r2SCAN+rVV10 run on α-quartz SiO₂(0001) with 9.7 geminal SiOH/nm², band of the symmetric Si-C stretch of CH3 bonded to Si (mixed with the symmetric Si-O stretch of O bonded to two Si; one mode per cell) at the reacting site after the step O-H* + SiMe3(NMe2) → O-SiMe3* + HNMe2, slab model with a cell area of 1.4 nm² (remark: not checked against measurements; the product may have lower forms; less sure, as it couples to atoms that were held) finished: infrared intensity (per cell, field normal to the surface) = 1.8 km/mol